Computed values

Within PBEsol ΔSCF on r²SCAN+rVV10 geometries, an O atom (in Cl3MoO; bonded to Mo, and to Ti of the surface) of reacted MoOCl4 (split into Cl3MoO (on O and Ti) and Cl (on Ti)) on pristine (101) facet of anatase TiO₂ (coverage = 0.86/nm2) (remark: not checked against measurements; other products may be lower) is found to have a core-level O 1s binding-energy shift (relative to O bonded to Mo in gaseous MoOCl4) of -1.96 eV.

[Cu(C₃H₄N₂)(H₂O)₂]+ in water (distorted T-shaped, singlet, ligand bound by 1 ring N, protonated at ring N; ligand, in any protonation state: imidazole) was studied in B3LYP-D4/C-PCM with no outer waters, where its bond length from Cu to the ligand's ring N equals 1.906 Å, its shortest bond length from Cu to water equals 1.976 Å and its longest bond length from Cu to water equals 2.325 Å.

A defect pair of sulfur on a lattice site and the nitrogen interstitial in diamond cubic Si in Fd-3m (charge +1, Cs symmetry, local vibrational mode: the 2nd highest of 3) was studied in DFT-r2SCAN, where its harmonic wavenumber equals 688 cm-1, its harmonic wavenumber (64-site cell, one k-point) equals 707 cm-1, its harmonic wavenumber (¹⁵N in place of ¹⁴N at the defect's N) equals 675 cm-1 and its harmonic wavenumber (³⁰Si in place of ²⁸Si at a Si 1.73 Å from the defect's N) equals 682 cm-1.

A phosphorus substitutional on silicon in zinc blende GeSi in F-43m (ordered model, q = +1, n_def = 1×10²⁰ cm⁻³, without phonon-carrier scattering) was studied in r²SCAN + T-matrix and Boltzmann transport (remark: this method missed its lab check on dopants that give free carriers; the real, disordered material conducts heat much less well), where its mean phonon-defect scattering rate from the force-constant change alone (0.5 THz) equals 0.00024 ns⁻¹, its mean phonon-defect scattering rate from the force-constant change alone (1 THz) equals 0.0059 ns⁻¹, its mean phonon-defect scattering rate from the force-constant change alone (1.5 THz) equals 0.046 ns⁻¹, its mean phonon-defect scattering rate from the force-constant change alone (2 THz) equals 0.23 ns⁻¹, its mean phonon-defect scattering rate from the force-constant change alone (3 THz) equals 5.8 ns⁻¹ and its mean phonon-defect scattering rate from the force-constant change alone (4 THz) equals 4.5 ns⁻¹.

Within optB88-vdW//rev-vdW-DF2, CH* → C* + H* on Mo(321) (remark: not checked against measurements) is found to have a reaction energy (each species adsorbed separately) of -0.19 eV.

the ligand redistribution HfF₄(g) + BH₃(g) → HfHF₃(g) + BH₂F(g) was studied in collision-limit rate theory on PBE0-D3(BJ)//ωB97X-D3(BJ) (remark: not checked against measurements; no saddle was found, and the real rate may be far lower), where its log10 of an upper bound on the rate constant in cm³ molecule⁻¹ s⁻¹ (100 °C, high-pressure limit) equals -16.8, its log10 of an upper bound on the rate constant in cm³ molecule⁻¹ s⁻¹ (200 °C, high-pressure limit) equals -14.9, its log10 of an upper bound on the rate constant in cm³ molecule⁻¹ s⁻¹ (300 °C, high-pressure limit) equals -13.7 and its log10 of an upper bound on the rate constant in cm³ molecule⁻¹ s⁻¹ (400 °C, high-pressure limit) equals -12.9.

Within HSE06 ΔSCF, a Si atom (bonded to 1 H at 1.46 Å and 3 N at 1.74 to 1.79 Å; 5.0 Å into the amorphous Si3N4 from the interface) in a stack of Si₃N₄/GaN(1-100) stack (remark: atoms' shifts narrowly missed their lab check; one small model of the interface; the frozen core made Si's shifts 12% too large in test molecules) is found to have a core-level Si 2p binding-energy shift (relative to the mean line inside the amorphous Si3N4) of -0.25 eV.

(cyclopentadienyl)tris(dimethylamido)hafnium adsorbed on a full inhibitor layer of 2,2,6,6-tetramethyl-3,5-heptanedione (enol) (bound by Hthd → C11H19O2* + ½ H2; 1.9 per nm²), less one molecule per cell, on clean ruthenium (0001) surface (surface cell area 1.57 nm²) was studied in optB88-vdW//r²SCAN+rVV10 (remark: not checked against measurements), where its molecular adsorption energy (negative if bound) equals -2.06 eV.

Within HSE06-D3(BJ)//r²SCAN+rVV10, the reaction [C6H5N]H* + Hf(NMe2)4 → [C6H5N]Hf(NMe2)3* + HNMe2 (Hf(NMe2)4 = tetrakis(dimethylamido)hafnium) at a full inhibitor layer of aniline (bound by aniline + OH* → C6H6N* + H2O; 3.9 per nm²) on non-crystalline Ta₂O₅ with 4.7 surface OH groups per square nanometer (surface cell area 1.27 nm²) (remark: not checked against measurements; one patch of a glass that a learned potential made; the slab has a lower form) is found to have a reaction energy (from the separated reactants to the separated products) of 0.32 eV.

A free-standing (110) slab, 0.84 nm thick, of AlRu in Pm-3m (4 monolayers, 300 K, transport along [001], projected onto atomic spheres) was studied in DFT-r2SCAN (remark: magnetic here, unlike the bulk, perhaps spuriously; functionals differ widely on its moments), where its share of the ballistic conductance (layer 1 from the top, Al/Ru) equals 26.2 % and its share of the ballistic conductance (layer 2 from the top, Al/Ru) equals 23.8 %.

Within DFT-r2SCAN, a Ga atom (neighbours O at 1.85, 1.86, 1.88 and 1.90 Å; nearest metal Zn at 2.83 Å; 4.6 Å from the defect) at an O vacancy (charge +1; the missing O was bonded to 1 In and 2 Ga; nearest metals In at 2.1 Å, Ga at 2.1 Å, Ga at 2.8 Å, Ga at 3.2 Å and Ga at 3.3 Å) in amorphous 1:3:2 indium-gallium-zinc oxide (remark: not checked against measurements; a learned potential made the glass; it may ionize in a larger cell; this method's Ga and In couplings were 30 to 70% too small in two measured radicals; the isotropic part lacks core polarization; this form is never the stable one in HSE06) is found to have an isotropic ⁶⁹Ga hyperfine coupling of 172 MHz, a principal ⁶⁹Ga hyperfine value (smallest in size) of 167 MHz, a principal ⁶⁹Ga hyperfine value (middle in size) of 168 MHz and a principal ⁶⁹Ga hyperfine value (largest in size) of 181 MHz.

B-doped wurtzite AlN with B on 8.33% of cation sites, confined to alternate (0001) planes (supercell of Al₄₄B₄N₄₈, σij = 0 for all components) was studied in DFT-HSE06 (remark: not checked against measurements), where its lattice constant a equals 3.062 Å and its lattice constant c equals 4.898 Å.

gaseous MoHI2 was studied in ωB97M(2)//PBE0-D3(BJ), where its energy of the broken-symmetry doublet relative to the quartet equals 63.9 kJ/mol.

The reaction HfCp(NMe2)3 → C11H22HfN3* + H* (by C-H scission; HfCp(NMe2)3 = (cyclopentadienyl)tris(dimethylamido)hafnium) at a full inhibitor layer of hexafluoroacetylacetone (enol) (bound by Hhfac → C5HO2F6* + ½ H2; 2.7 per nm²) on clean copper (111) surface (1.48 nm² slab cell, gas phase at 10 Pa) was studied in transition-state theory on r²SCAN+rVV10 (remark: not checked against measurements; a product has no bond to the surface, and might desorb; an unconfirmed saddle; assumes that the H is carried off; the inhibitors move aside, over an unknown barrier; with estimated vibrations), where its log10 of the net rate per site in s⁻¹, ignoring competing reactions (150 °C) equals -8.8, its log10 of the net rate per site in s⁻¹, ignoring competing reactions (250 °C) equals -7.6 and its log10 of the net rate per site in s⁻¹, ignoring competing reactions (350 °C) equals -6.8.

B-doped 4H-SiC (P6₃mc, 1.0×10²¹ cm⁻³, 2.08% of Si sites substituted) (neutral impurity under periodic boundary conditions, hexagonal-layer site surrounded by 4 C, site-symmetry group 3m, cell held at the undoped r2SCAN lattice, without spin-orbit coupling) was studied in HSE06 on r²SCAN geometries (remark: not checked against measurements; another form is close in energy, and other methods may prefer it), where its number of free holes per dopant equals 1.

Within optB88-vdW//rev-vdW-DF2, hydrogen transfer from adsorbed CH₃C(CH)CH₃ to the Si-terminated (10-11) surface of hexagonal MoSi₂ to form adsorbed CH₃C(CH)CH₂ (remark: the same calculation in rev-vdW-DF2 missed its lab check; the barrier may be too low, as DFT didn't follow the whole path) is found to have an activation barrier from the adsorbed reactant of 1.10 eV.

Within r²SCAN+rVV10//rev-vdW-DF2, the surface reaction CH₃NC(CH₃)NCH* + O* ⟶ CH₃NC(CH₃)NC* + OH* on the Rh(111) slab (remark: the same calculation in rev-vdW-DF2 missed its lab check; the slab's lower magnetic state isn't used) is found to have an activation barrier from the separately adsorbed reactants of 1.59 eV.

the third intermediate in the aqueous cleavage of the Si-N bond of Si(OH)3-NH2 (a cluster model of silicon nitride) by OH⁻ (1 further explicit water, etchant at 1 mol/L, associative path; at this point: adduct) was studied in ωB97M-V/SMD//B3LYP-D4, where its Si-N Wiberg bond order (bond to the leaving group) equals 0.33, its intrinsic atomic orbital charge on the central Si equals 1.81 e and its intrinsic atomic orbital charge on the leaving N equals -0.77 e.

a vacancy of Se in free-standing monolayer MoSSe (Janus 2H) was studied in r²SCAN+rVV10 (remark: not checked against measurements), where its formation energy when neutral (from solid Se) equals 2.56 eV.

Within HISS, H-decorated O vacancy near the interface of amorphous HfO₂ on amorphous InGaZn₄O₇ (at a depth of 2.7 Å in amorphous InGaZn₄O₇ from interface 1) (remark: one site in one model; the glass itself may hold the carrier; the passivant doesn't stay bonded at the defect; includes a wider rearrangement of the stack; the same calculation in HSE06 missed its lab check) is found to have a transition level above valence band of amorphous InGaZn4O7 (+3/+1) of 3.24 eV.

The reaction O-H* + SiMe3(NMe2) → O-SiMe3* + HNMe2 (first ligand exchange) on non-crystalline SiO₂ with 4.1 surface OH per nm² (1.45 nm² supercell) was studied in ωB97M-V//r²SCAN+rVV10 (remark: not checked against measurements; one patch of a glass that a learned potential made), where its adsorption energy before reaction (negative if bound) equals -0.95 eV, its reaction energy (from the separated reactants to the separated products) equals -1.00 eV, its reaction energy (from the separated reactants to the separated products, at the best site found) equals -1.06 eV, its reaction energy (from the separated reactants to the adsorbed products, before desorption) equals -1.54 eV and its desorption energy of the gaseous product equals 0.54 eV.

the gas-phase reaction Ga(NMe2)3 + H2S → Ga(NMe2)2(SH) + HNMe2 was studied in CCSD(T)//PBE0-D3(BJ) (remark: not checked against measurements; the reactants first form a complex; the barrier from the reactants' complex may be much higher), where its activation enthalpy at 298 K (one step, from separated reactants) equals -1.9 kJ/mol.

Within ωB97X-D3(BJ), gaseous HOSiH2OSiH2OSiH2OSiH2F is found to have a dipole moment of 1.35 D.

Within r²SCAN+rVV10, polar orthorhombic Hf₀.₅Zr₀.₅O₂ (space group 29) with cation-site La at 6.25% and compensating O vacancies on 1.56% of the O sublattice ((111)-oriented film at +1% biaxial strain, single Hf₁₅Zr₁₅La₂O₆₃ special quasirandom structure, lowest unconstrained polarization-switching path found for 32 formula units) is found to have a volume per cation site (at the transition state) of 34.40 Å³ and a calculated band gap (at the transition state) of 4.18 eV.

Within rev-vdW-DF2, Al(CH₃CH(CH₂)CH₃)3* on Al/Rh-terminated RhAl(110) (remark: this method missed its lab check; some starts fell apart, so it may be short-lived) is found to have an adsorption energy (negative if bound) of -1.73 eV and a formation energy (against Al(s), CH4(g) and H2(g)) of 6.08 eV.

polar orthorhombic HfO₂ (space group 29) with cation-site Ca at 3.12% and compensating O vacancies on 1.56% of the O sublattice ((111) epitaxial film, -2% biaxial strain, alloy modeled by one Hf₃₁CaO₆₃ SQS) was studied in r²SCAN+rVV10 (remark: not checked against measurements), where its lattice constant a equals 5.190 Å, its lattice constant b equals 4.988 Å and its lattice constant c equals 5.031 Å.

Within r²SCAN-D4//ωB97X-D3(BJ), the electron-impact fragmentation of GeCl₃(NSi₂H₆) gas into the cation GeCl₂(NSi₂H₆)⁺ and the atomic anion Cl⁻ (remark: not checked against measurements) is found to have a thermochemical threshold energy at 0 K of 7.86 eV.

one Y atom on free-standing pristine monolayer 1T-PtSe2 was studied in rev-vdW-DF2 on r²SCAN+rVV10 geometries (remark: the same calculation in r2SCAN+rVV10 missed its lab check; may not be converged), where its energy relative to the free atom (at the transition state for passing through) equals -3.73 eV.

Within CCSD(T)//PBE0-D3(BJ), the gas-phase reaction [InMe2Cl]2 → 2 InMe2Cl is found to have a dissociation enthalpy at 298 K of 135.9 kJ/mol.

a substrate-free ZrO₂ film 2 cation layers thick, cut parallel to the (110) plane of the tetragonal P42/nmc crystal (indices based on a 3.6 × 3.6 × 5.2 Å unit cell, bare surfaces, symmetry preserved) was studied in one-shot HSE06 on r²SCAN+rVV10 orbitals and geometries (remark: this method missed its lab check; keeps its phase only while its symmetry is held; the k-mesh can miss a band edge), where its ionisation energy (from the bulk band edge, mean of both faces) equals 8.22 eV.

Al in Fm-3m (shear plane (110), shear direction [001], remaining stresses zero) was studied in DFT-r2SCAN, where its distance between the Al-Al neighbours that the load stretches most (at 17.5% shear strain) equals 3.035 Å.

Within DFT-PBEsol, antisite disorder in TiSi2 in Fddd (long-range order parameter 0.51, where 1 is ordered and 0 random) (remark: the lattice partly rebuilt itself on relaxing; a cell changed shape, which a film might not allow; not fully relaxed) is found to have a shortest distance from Ti to the nearest Ti of 2.55 Å, a shortest distance from Ti to the nearest Si of 2.42 Å and a shortest distance from Si to the nearest Si of 2.27 Å.